DFT results

rev-vdW-DF2 gives C2 adsorbed on the Ir (211) facet (remark: this method missed its lab check) a formation energy referenced to gas-phase CH4 and H2 of 2.46 eV.
HISS predicts that O_i in low-density a-InGaZnO4 (ρ = 4.75 g/cm³) (at a site where it rests at charge 0 as a peroxide ion, with O bonded to Ga at 1.89 Å, In at 2.15 Å, and O bonded to Zn at 2.05 Å, In at 2.22 Å, Fermi level at the conduction band minimum, against ½O2) (remark: a learned potential made the glass; not checked against measurements, and a related check on crystals missed; a single hole may be bound too weakly; one site in one model; includes a lasting rearrangement of the glass; a lower form of another sort isn't counted) has an E_f (q = -1) of 0.09 eV.